Computed values

GGA-PBEsol predicts that AgGdOSe (No. 109) has a volume of 19.0 Å³ per atom.